We ran r2SCAN ΔSCF on an O atom (neighbours Ga at 1.80 Å (which has 4 O), Ga at 1.92 Å (4 O), In at 2.22 Å (6 O); 3.12 Å from the defect) at an O vacancy (charge 0; the missing O was bonded to 3 Ga; nearest metals Ga at 1.5 Å, Ga at 1.6 Å, Ga at 2.6 Å, In at 3.1 Å and Ga at 3.4 Å) in a-In-Ga-O (cation ratio In:Ga = 1:2) (remark: not checked against measurements; a learned potential made the glass) and found that its O 1s core-level shift (CLS) from the mean O binding energy in the pristine film is -0.05 eV.
When an O atom (neighbours In at 2.07 Å (which has 5 O), In at 2.13 Å (6 O), In at 2.15 Å (6 O), In at 2.54 Å (4 O); 3.6 Å from the defect) at an O vacancy holding one H (charge -1; as H on metal; the missing O was bonded to 1 In and 2 Ga; nearest metals Ga at 1.7 Å, In at 1.8 Å, Ga at 2.1 Å, Ga at 3.0 Å and Ga at 3.5 Å) in amorphous InGaZnO_x (In/Ga/Zn molar ratio 2/3/1) is calculated with LAK ΔSCF on r2SCAN geometries (remark: not checked against measurements; a learned potential made the glass; the structure isn't a minimum in HSE06; metals trap two of the electrons, and in HSE06 such forms are almost never as stable as charge +1; includes a lasting rearrangement of the glass; without the cell's charged background, about 0.2 eV higher per unit of positive charge), the O 1s core-level shift (CLS) from the mean O binding energy in the pristine film is -0.64 eV.
We ran r2SCAN ΔSCF on r2SCAN+rVV10 geometries on a surface O atom (bonded to 2 H and 2 La; donating 2 H bonds to O; 0.3 Å above the adsorbate-free surface's top heavy atom) beside intact adsorbed hexafluoroacetylacetone (enol) on hydroxylated (0001) surface of hexagonal La2O3 with 10.0 OH groups per nm² (coverage = 0.83/nm2) (remark: its lab check passed, but had no case like this; one of several forms of this termination; the surface is metastable, as it has a lower form; the substrate's O line converged slowly; a bond of the surface opens; a little less sure, as it converged slowly) and found that its ΔBE(O 1s) vs. the substrate peak is 4.49 eV and its final-state term of ΔE_B(O 1s) relative to the substrate peak is 1.96 eV.
We ran PBEsol ΔSCF on HSE06 geometries on an O atom (bonded to 3 Al at 1.73 to 1.87 Å; 2.4 Å from the defect's centre; 2.0 Å into the amorphous Al2O3 from the interface) at an O vacancy (charge +2; 1.0 Å into the amorphous Al2O3 from the interface) in a stack of amorphous-Al2O3/β-Ga2O3(-201) stack (remark: atoms' shifts narrowly missed their lab check; one small model of the interface; the glass has partly ordered) and found that its change in the same atom's O 1s binding energy on introducing the defect is 1.32 eV, its initial-state term of ΔE_B(O 1s) relative to the same atom in the defect-free model is 1.22 eV and its final-state relaxation contribution to the O 1s BE shift vs. the same atom with no defect is 0.10 eV.
We ran HSE06 ΔSCF on HSE06+D3(BJ) geometries on an O atom (bonded to 4 Hf at 2.06 to 2.44 Å; 4.2 Å from the defect's centre; 4.1 Å into the amorphous HfO2 from the other interface) at an O vacancy (charge +2; 6.2 Å into the amorphous HfO2 from the interface) in a stack of single-layer WS2 with an amorphous HfO2 overlayer (remark: atoms' shifts narrowly missed their lab check; one small model of the interface; includes a wider rearrangement of the stack) and found that its change in the same atom's O 1s binding energy on introducing the defect is 0.90 eV.
When an O atom (bonded to 1 C at 1.47 Å and 1 Si at 1.65 Å with an angle of 128°; 5.0 Å from the defect's centre; 1.2 Å into the amorphous SiO2 from the interface) at an O vacancy (charge 0; 0.3 Å into the amorphous SiO2 from the interface) in a stack of SiO2/4H-SiC(1-100) interface is calculated with HSE06 ΔSCF (remark: atoms' shifts narrowly missed their lab check; one small model of the interface), the change in the same atom's O 1s binding energy on introducing the defect is 0.03 eV.
When an O atom (bonded to 3 Al at 1.77 to 1.99 Å; 2.5 Å from the defect's centre; 4.2 Å into the amorphous Al2O3 from the interface at the N face (000-1) of GaN) at interstitial H (charge -1; 4.2 Å into the amorphous Al2O3 from the interface at the Ga face (0001) of GaN) in a stack of Al2O3 on (0001)-oriented GaN is calculated with PBEsol ΔSCF on HSE06 geometries (remark: atoms' shifts narrowly missed their lab check; one small model of the interface; the glass has partly ordered), the change in the same atom's O 1s binding energy on introducing the defect is -0.97 eV, the initial-state term of ΔE_B(O 1s) relative to the same atom in the defect-free model is -0.91 eV and the final-state relaxation contribution to the O 1s BE shift vs. the same atom with no defect is -0.06 eV.
When a defect pair of substitutional B on the Mg site and an O monovacancy in cubic magnesium oxide [Fm-3m] (charge +3, atom: O with 1 B at 1.41 Å and 4 Mg at 2.18 to 2.26 Å, 1.4 Å from the defect) is calculated with PBEsol ΔSCF on r2SCAN geometries (remark: such values missed their lab check), the O 1s BE shift vs. pristine crystal is 2.99 eV.
When an O atom (neighbours Ga at 1.93 Å (which has 3 O), Ga at 1.93 Å (6 O), In at 2.19 Å (6 O); 3.29 Å from the defect) at an O vacancy with one H 3.2 Å away (charge -1; as H on metal; the missing O was bonded to 3 In and 1 Ga; the metals nearest to the vacant site are Ga at 1.7 Å, In at 1.8 Å, In at 2.5 Å, Ga at 3.6 Å and Ga at 3.7 Å) in amorphous In-Ga oxide (In:Ga = 1:1) is calculated with HSE06 ΔSCF on r2SCAN geometries (remark: not checked against measurements; a learned potential made the glass; metals trap two of the electrons, and in HSE06 such forms are almost never as stable as charge +1; without the cell's charged background, about 0.2 eV higher per unit of positive charge), the O 1s core-level shift (CLS) from the mean O binding energy in the pristine film is -0.69 eV.
When an O atom (in H2O; bonded to 2 H, and to Al of the surface; donating 2 H bonds to O) of reacted OH (turned into H2O (with H from the slab, on Al)) on non-crystalline Al2O3 carrying 7.2 OH per nm² of surface (coverage = 0.90/nm2) is calculated with HSE06 ΔSCF on r2SCAN+rVV10 geometries (remark: not checked against measurements; one small patch, and a learned potential made the glass; the surface is metastable, as it has a lower form; other products may be lower), the shift in O 1s core ionisation energy relative to oxygen attached to 2 H in H2O gas is -1.90 eV.
We ran HSE06 ΔSCF on r2SCAN geometries on an O atom (neighbours Ga at 1.90 Å (which has 4 O), Ga at 1.90 Å (3 O), Ga at 1.97 Å (5 O); 2.42 Å from the defect) at an O vacancy holding one H (charge -1; as H on metal; the missing O was bonded to 3 Ga; nearest metals Ga at 1.7 Å, Ga at 1.8 Å, Ga at 2.2 Å, In at 3.2 Å and Ga at 3.4 Å) in a-In-Ga-O (cation ratio In:Ga = 1:5) (remark: not checked against measurements; a learned potential made the glass; metals trap two of the electrons, and in HSE06 such forms are almost never as stable as charge +1; without the cell's charged background, about 0.2 eV higher per unit of positive charge) and found that its O 1s core-level shift (CLS) from the mean O binding energy in the pristine film is 0.45 eV.
We ran HSE06 ΔSCF on an O atom (bonded to 3 Hf at 1.99 to 2.61 Å and 1 Ag at 2.35 Å; bonded to the added Ag; 1.2 Å into the amorphous HfO2 from the interface) at interstitial Ag (charge +1; 0.5 Å into the amorphous In3GaZn2O8 from the interface) in a stack of amorphous In3GaZn2O8 capped with amorphous HfO2 (remark: atoms' shifts narrowly missed their lab check; one small model of the interface; includes a wider rearrangement of the stack; atoms move off their sites) and found that its O 1s XPS peak shift toward higher binding energy from the average position inside the amorphous HfO2 before the defect is introduced is 0.16 eV.
When an O atom (bonded to 2 Si at 1.62 to 1.68 Å with an angle of 129°; 2.1 Å from the defect's centre; 5.3 Å into the amorphous Si4O5N2 from the other interface) at a Si dangling bond (backed by two N and one O) with added Cl (charge 0; 4.2 Å into the amorphous Si4O5N2 from the interface) in a stack of Si4O5N2 on (001)-oriented Si is calculated with PBEsol ΔSCF on HSE06 geometries (remark: atoms' shifts narrowly missed their lab check; one small model of the interface), the O 1s XPS peak shift toward higher binding energy from the average position inside the amorphous Si4O5N2 before the defect is introduced is 0.46 eV, the initial-state term of the O 1s XPS chemical shift, measured from the mean peak position within the amorphous Si4O5N2 layer of the model without the defect is 0.62 eV and the O 1s final-state shift, referenced to the mean peak position in the interior of the pristine amorphous Si4O5N2 is -0.16 eV.
When an O atom (bonded to 3 Al at 1.73 to 1.94 Å; 2.1 Å from the defect's centre; 2.4 Å into the amorphous Al2O3 from the interface) at an O vacancy (charge +2; 1.9 Å into the amorphous Al2O3 from the interface) in a stack of bixbyite-In2O3(001)/a-Al2O3 heterostructure is calculated with HSE06 ΔSCF (remark: atoms' shifts narrowly missed their lab check; one small model of the interface; includes a wider rearrangement of the stack; includes this model's interface dipole), the core-level O 1s binding-energy shift (relative to the mean line inside the bixbyite In2O3 without the defect) is 1.52 eV.
When an O atom (in C5H7CuO2; bonded to C and Cu, and to W of the surface) of the adsorbed product of the step Cu(acac)2 → Cu(acac)* + acac* on clean W(110) surface (coverage = 0.88/nm2) is calculated with r2SCAN ΔSCF on r2SCAN+rVV10 geometries (remark: not checked against measurements; the product may have lower forms), the O 1s BE shift from O with 2 bonded H neighbors in H2O vapor (WF of the adsorbate-free surface added) is -4.22 eV, the oxygen 1s chemical shift (initial-state part, relative to oxygen bonded to 2 H in H2O vapour, after adding the work function of the surface without adsorbates) is 1.40 eV and the final-state (FS) term of the O 1s CLS (ref. O bound to 2 H in H2O gas, adsorbate-free surface WF added) is -5.62 eV.
When a defect pair of substitutional Li on the Ga site and substitutional S on the O site in beta-gallium oxide (charge 0, on the Ga site with 4 O at 1.84 to 1.87 Å and the O site with 3 Ga at 1.84 to 1.94 Å, atom: O with 1 S at 1.73 Å, 1 Li at 1.88 Å and 1 Ga at 1.91 Å, 1.3 Å from the defect) is calculated with HSE06 ΔSCF on r2SCAN geometries (remark: such values missed their lab check), the O 1s binding energy shift with respect to the corresponding site in the pristine bulk is 0.61 eV and the ΔE_B(O 1s) relative to the perfect-crystal O site average is 0.74 eV.